Calculated properties

[revPBE+D3] NaH [Fm-3m], (110) surface, 3.4 Å film: electron affinity = 1.66 eV
[LDA] Janus PtSSe, 2D sheet, 2L (remark: doubtful): electron affinity = 5.58 eV
[revTPSS] orthorhombic YSc4N5 [Immm, no. 71], (010) surface, t_film = 6.9 Å: electron affinity = 3.15 eV
[HSE06@PBE] zircon (ZrSiO4), (110) surface, t_film = 7.0 Å: electron affinity = 2.71 eV